Calculated properties

At the DFT-r2SCAN level, the lead erbium sulfide PbEr₂S₄ [Pnma] shows a strongest infrared line of 167 cm-1, a strongest infrared line's intensity of 1237 km/mol, a total infrared intensity of 4063 km/mol and a highest polar longitudinal frequency of 342 cm-1.
According to r²SCAN and HSE06, AgB₂S₄O₁₆ [P1̄] has a strongest infrared line of 964 cm-1, a strongest infrared line's intensity of 5744 km/mol, a total infrared intensity of 20903 km/mol and a highest polar longitudinal frequency of 1413 cm-1.
According to r²SCAN+rVV10 and r²SCAN, SrYCuTe₂Se [Cmcm] has a strongest infrared line of 147 cm-1, a strongest infrared line's intensity of 309 km/mol, a total infrared intensity of 1284 km/mol and a highest polar longitudinal frequency of 214 cm-1.
According to r²SCAN+rVV10 and r²SCAN, Ag2Al2Te3Se [C2] has a strongest infrared line of 327 cm-1, a strongest infrared line's intensity of 560 km/mol, a total infrared intensity of 1818 km/mol and a highest polar longitudinal frequency of 354 cm-1.
At the DFT-r2SCAN level, the barium strontium yttrium oxide BaSr₂Y₆O₁₂ [P6̄] shows a strongest infrared line of 267 cm-1, a strongest infrared line's intensity of 5551 km/mol, a total infrared intensity of 17341 km/mol and a highest polar longitudinal frequency of 614 cm-1.
At the r²SCAN+rVV10 and r²SCAN level, Ag₂CdSnSeS₃ [Cm] shows a strongest infrared line of 323 cm-1, a strongest infrared line's intensity of 329 km/mol, a total infrared intensity of 1770 km/mol and a highest polar longitudinal frequency of 353 cm-1.
At the DFT-r2SCAN level, the magnesium zinc nitride MgZn₂N₂ [P3̄m1] shows a strongest infrared line of 419 cm-1, a strongest infrared line's intensity of 2829 km/mol, a total infrared intensity of 4802 km/mol and a highest polar longitudinal frequency of 611 cm-1.
At the DFT-r2SCAN level, the thallium vanadium oxide Tl₃V₅O₁₄ [P31m] shows a strongest infrared line of 649 cm-1, a strongest infrared line's intensity of 8881 km/mol, a total infrared intensity of 32636 km/mol and a highest polar longitudinal frequency of 1050 cm-1.
According to r²SCAN+U and HSE06, the manganese tungsten oxide Mn₃WO₆ [R3̄] has a strongest infrared line of 555 cm-1, a strongest infrared line's intensity of 2259 km/mol, a total infrared intensity of 10895 km/mol and a highest polar longitudinal frequency of 744 cm-1.
According to r²SCAN+rVV10 and r²SCAN, the rubidium terbium zinc telluride RbTbZnTe₃ [Cmcm] has a strongest infrared line of 106 cm-1, a strongest infrared line's intensity of 247 km/mol, a total infrared intensity of 818 km/mol and a highest polar longitudinal frequency of 196 cm-1.
At the DFT-r2SCAN level, sodium aluminum molybdate [C2/c] shows a strongest infrared line of 895 cm-1, a strongest infrared line's intensity of 1595 km/mol, a total infrared intensity of 9154 km/mol and a highest polar longitudinal frequency of 1012 cm-1.
At the DFT-r2SCAN level, double perovskite Sr₂CdTeO₆ shows a strongest infrared line of 388 cm-1, a strongest infrared line's intensity of 874 km/mol, a total infrared intensity of 6341 km/mol and a highest polar longitudinal frequency of 716 cm-1.
At the DFT-r2SCAN level, Sr3Ga2S6 [C2/c] shows a strongest infrared line of 385 cm-1, a strongest infrared line's intensity of 509 km/mol, a total infrared intensity of 3669 km/mol and a highest polar longitudinal frequency of 419 cm-1.
At the r²SCAN+rVV10 and r²SCAN level, dicesium trisulfide [Cmc2₁] shows a strongest infrared line of 448 cm-1, a strongest infrared line's intensity of 216 km/mol, a total infrared intensity of 519 km/mol and a highest polar longitudinal frequency of 466 cm-1.
According to DFT-r2SCAN, CsC₂N₅ [C2/c] has a strongest infrared line of 2296 cm-1, a strongest infrared line's intensity of 204 km/mol, a total infrared intensity of 487 km/mol and a highest polar longitudinal frequency of 2301 cm-1.
At the DFT-r2SCAN level, Ba(OCN)I [Pnma] shows a strongest infrared line of 2250 cm-1, a strongest infrared line's intensity of 1413 km/mol, a total infrared intensity of 2197 km/mol and a highest polar longitudinal frequency of 2288 cm-1.
At the DFT-r2SCAN level, the barium scandium rhodium oxide Ba₃ScRhO₆ [R3̄c] shows a strongest infrared line of 517 cm-1, a strongest infrared line's intensity of 1886 km/mol, a total infrared intensity of 7618 km/mol and a highest polar longitudinal frequency of 597 cm-1.
According to DFT-r2SCAN, the titanium ruthenium telluride TiRuTe [F4̄3m] has a strongest infrared line of 232 cm-1, a strongest infrared line's intensity of 2109 km/mol, a total infrared intensity of 2188 km/mol and a highest polar longitudinal frequency of 302 cm-1.
At the DFT-r2SCAN level, Ba2AuScO6 [Fm-3m] shows a strongest infrared line of 562 cm-1, a strongest infrared line's intensity of 6123 km/mol, a total infrared intensity of 11843 km/mol and a highest polar longitudinal frequency of 701 cm-1.
According to r²SCAN+U, the lithium nickel oxide Li₂NiO₃ [C2/m] has a strongest infrared line of 571 cm-1, a strongest infrared line's intensity of 617 km/mol, a total infrared intensity of 3585 km/mol and a highest polar longitudinal frequency of 697 cm-1.
At the DFT-r2SCAN level, Sr2Zn2O2TeSe [P3m1] shows a strongest infrared line of 309 cm-1, a strongest infrared line's intensity of 1348 km/mol, a total infrared intensity of 3255 km/mol and a highest polar longitudinal frequency of 594 cm-1.
According to r²SCAN+rVV10 and r²SCAN, UH₄C₈O₆ [P1̄] has a strongest infrared line of 1499 cm-1, a strongest infrared line's intensity of 3786 km/mol, a total infrared intensity of 11038 km/mol and a highest polar longitudinal frequency of 3203 cm-1.
According to DFT-r2SCAN, LaBSe₃ [Pna2₁] has a strongest infrared line of 702 cm-1, a strongest infrared line's intensity of 426 km/mol, a total infrared intensity of 1960 km/mol and a highest polar longitudinal frequency of 765 cm-1.
At the DFT-r2SCAN level, Rb2TiO3 [Cmce] shows a strongest infrared line of 667 cm-1, a strongest infrared line's intensity of 1128 km/mol, a total infrared intensity of 3567 km/mol and a highest polar longitudinal frequency of 860 cm-1.